Computed values

amorphous SiO2/HfO2 interface modified by an oxide layer of 75 at.% Nb and 25 at.% Ba on a cation basis / DFT-r2SCAN (remark: a learned potential made the glass) / threshold voltage shift -0.672 V / additional thickness 3.30 Å / energy relative to the crystalline oxide, normalised per cation -0.639 eV
Ag (001) deposited on WO3 (010) / r2SCAN+rVV10 with HSE06 band edges / n-type SBH 0.109 eV
orthorhombic BeO2H2 (001)/cubic GaSb (110) / r2SCAN+rVV10 with HSE06 band edges / band offset VBM(BeO2H2) − VBM(GaSb) -5.31 eV / band offset CBM(BeO2H2) − CBM(GaSb) 1.68 eV
orthorhombic InS (100)/InSe (0001) (P6_3/mmc) / r2SCAN+rVV10 with HSE06 band edges / band offset VBM(InS) − VBM(InSe) -1.65 eV / band offset CBM(InS) − CBM(InSe) -0.885 eV
Ir2Si on SiGe(001) / DFT-r2SCAN / specific interfacial energy 0.0915 J/m²
P63/mmc Ho(10-10) on C2/c Y2SiO5(20-1) / r2SCAN+rVV10 with HSE06 band edges (remark: this method failed a lab check: a barrier's change between two metals on one substrate; 4f levels left out) / n-type SBH 1.33 eV / p-type SBH 5.23 eV
Cu (111) deposited on AlF3 (11−20) / r2SCAN+rVV10 / metal–substrate distance 2.40 Å
PbI2 on MoSTe / HSE06 with r2SCAN's spin-orbit shift / computed band gap of MoSTe 1.49 eV / computed band gap of PbI2 2.54 eV
InGaP (31.25% In)/AlAs heterojunction, coherently strained to (001)-oriented GaAs / HSE06 + SOC / band offset CBM(AlAs) − CBM(In0.3125Ga0.6875P) -0.134 eV / band offset VBM(In0.3125Ga0.6875P) − VBM(AlAs) 0.145 eV / computed band gap of In0.3125Ga0.6875P 1.96 eV / computed band gap of AlAs 1.97 eV
orthorhombic GeAsSe (001)/cubic Tm2O3 (110) interface / r2SCAN+rVV10 / interface separation energy 0.433 J/m² / shortest distance across the interface 2.82 Å / dipole potential step across the interface 0.345 eV
tetragonal LiOH (001)/cubic SrTiO3 (100) / r2SCAN+rVV10 with HSE06 band edges / band offset VBM(LiOH) − VBM(SrTiO3) -1.88 eV / band offset CBM(LiOH) − CBM(SrTiO3) 0.968 eV
orthorhombic Ga (111)/tetragonal Ag2BaGeS4 (110) interface / r2SCAN+rVV10 / shortest distance across the interface 2.36 Å / dipole potential step across the interface 0.262 eV
hexagonal NbSe2 (0001)/cubic Mg3P2 (110) Schottky contact / r2SCAN+rVV10 with HSE06 band edges (remark: this method failed a lab check: a barrier's change between two metals on one substrate) / n-type SBH 1.17 eV / p-type SBH 1.06 eV
hexagonal BeO (11-20)/trigonal CdAs2O6 (10-11) / r2SCAN+rVV10 with HSE06 band edges / band offset VBM(BeO) − VBM(CdAs2O6) 0.141 eV / band offset CBM(BeO) − CBM(CdAs2O6) 5.51 eV
cubic ErAs (100)/cubic CdTe (100) Schottky contact / r2SCAN+rVV10 with HSE06 band edges (remark: this method failed a lab check: a barrier's change between two metals on one substrate; 4f levels left out) / n-type SBH 0.565 eV / p-type SBH 0.726 eV
P63/mcm Ti5Si3(10-10) on Pa-3 PdAs2(110) / r2SCAN+rVV10 / interface separation energy 3.23 J/m² / shortest distance across the interface 2.32 Å / ΔΦ (Ti5Si3 relative to PdAs2) -1.20 eV
tetragonal CrO2 (100)/orthorhombic Cu2SnTe3 (010) interface / r2SCAN+rVV10 / interface separation energy 0.784 J/m² / shortest distance across the interface 1.91 Å / ΔΦ (CrO2 relative to Cu2SnTe3) 1.82 eV
InAlAs (75% In)/In0.875Al0.125As0.375P0.625 heterojunction, coherently strained to (110)-oriented InP / HSE06 + SOC / band offset CBM(In0.875Al0.125As0.375P0.625) − CBM(In0.75Al0.25As) 0.0691 eV / band offset VBM(In0.75Al0.25As) − VBM(In0.875Al0.125As0.375P0.625) 0.258 eV / computed band gap of In0.75Al0.25As 0.900 eV / computed band gap of In0.875Al0.125As0.375P0.625 1.23 eV
rhombohedral KLaO2 (10-11)/orthorhombic AlInN2 (010) [wurtzite (10-10)] interface, lattice match 3 / r2SCAN+rVV10 / interface separation energy 0.998 J/m² / shortest distance across the interface 2.12 Å / dipole potential step across the interface -2.19 eV
cubic Al (100)/tetragonal HgI2 (001) interface, lattice match 2 / r2SCAN+rVV10 / shortest distance across the interface 3.28 Å / dipole potential step across the interface -0.368 eV
hexagonal Tl (0001)/cubic CdTe (110) interface, lattice match 3 / r2SCAN+rVV10 / shortest distance across the interface 3.03 Å / dipole potential step across the interface -0.932 eV
R-3 MgTiO3(01-12) on F-43m SiGe(110) / r2SCAN+rVV10 with HSE06 band edges / band offset VBM(MgTiO3) − VBM(SiGe) -4.15 eV / band offset CBM(MgTiO3) − CBM(SiGe) 0.105 eV
tetragonal MgGeAs2 (110)/rhombohedral RbSmO2 (10-11) / r2SCAN+rVV10 with HSE06 band edges (remark: 4f levels left out) / band offset VBM(MgGeAs2) − VBM(RbSmO2) 2.67 eV / band offset CBM(MgGeAs2) − CBM(RbSmO2) -0.703 eV
orthorhombic ScAlN2 (010) [wurtzite (10-10)]/cubic InP (110) / r2SCAN+rVV10 with HSE06 band edges / band offset VBM(ScAlN2) − VBM(InP) -1.69 eV / band offset CBM(ScAlN2) − CBM(InP) 1.13 eV